Al2GaMnAs4 (No. 121)
functional: r²SCAN
bulk modulus: 68 GPa

weberite-type Ag2NiCrF7 (Imma)
functional: r²SCAN+U
energy of formation: -2.18 eV/atom

In13P11S3 (No. 143)
functional: r²SCAN+rVV10
bulk modulus: 60 GPa

TiO2 (No. 162)
functional: r²SCAN+U
net moment: 0.00 μB/atom

SnInSiN3 (No. 9)
functional: r²SCAN+rVV10
density: 6.24 g/cm³
energy above competing phases: 214 meV/atom
cohesive energy: 4.58 eV/atom

FeVO5P (No. 15)
functional: r²SCAN+U
bulk modulus: 155 GPa

YNiNbO5 (P21/c)
functional: r²SCAN+U
volume: 11.8 Å³/atom

Ag5S3 (No. 87), non-spin-polarized
functional: r²SCAN+rVV10
energy of formation: -0.03 eV/atom

InLiSi2N4 (No. 7)
functional: HSE
volume: 10.8 Å³/atom

Ag3Co3Sb4 (No. 6)
functional: r²SCAN+rVV10
net moment: 0.02 μB/atom

Fe3Ir5B2 (P4/mbm)
functional: r²SCAN
energy of formation: -0.21 eV/atom

Fe3Co2 (I4/mmm)
functional: r²SCAN
density: 8.24 g/cm³
energy above competing phases: 3 meV/atom
cohesive energy: 4.88 eV/atom
states at Fermi level: 0.34 per eV per atom

Hf2Mn3Al (P63/mmc), no spin
functional: r²SCAN
volume: 14.4 Å³/atom

ZnRh2O5 (Pnma)
functional: r²SCAN
remark: the magnetic order is undecided
largest atomic moment: 0.41 μB
magnetisation: 0.00 T
size of the spin polarisation at Fermi level: 0.00 %
lead of parallel spins over the best other order: -3 meV per magnetic atom

Ru2VO5 (I41/amd)
functional: r²SCAN+U
computed band gap: 0.00 eV

(011)-oriented C26H26O2N10S14 surface (No. 2)
functional: r²SCAN+rVV10
surface energy: 0.13 J/m2

Mg5Si2O8F2 (No. 14)
functional: r²SCAN
computed band gap: 5.97 eV

FeTlTe2 (No. 14)
functional: r²SCAN+rVV10
density: 6.83 g/cm³
cohesive energy: 3.24 eV/atom

Sn6Ge (No. 2)
functional: r²SCAN
volume: 33.4 Å³/atom

Zn2AlAsO6 (P-31m)
functional: r²SCAN+rVV10
volume: 10.8 Å³/atom

Cu3Sr (No. 63)
functional: r²SCAN
net moment: 0.00 μB/atom

EuTa2S6 (P-1)
functional: r²SCAN
largest atomic moment: 6.66 μB
magnetisation: 0.00 T
size of the spin polarisation at Fermi level: 0.00 %
lead of parallel spins over the best other order: -4 meV per magnetic atom

Ta3TiBa4O12 (No. 123)
functional: r²SCAN, from the elastic constants
longitudinal sound speed of a polycrystal: 6.21 km/s
shear sound speed of a polycrystal: 3.59 km/s
Debye temperature from the elastic constants: 496 K

Pd2Ni6Co3H5 (No. 164)
functional: r²SCAN
remark: the magnetic order is undecided
largest atomic moment: 2.13 μB
magnetisation: 0.64 T
size of the spin polarisation at Fermi level: 57 %
lead of parallel spins over the best other order: 1 meV per magnetic atom